First-principles data

| formula | space group | functional | ⟨dNN⟩ (Hf site, 9-fold coordination) [Å] |
|---|---|---|---|
| intermetallic HfTaIr2 | Pm, no. 6 | DFT (r2SCAN) | 2.828 |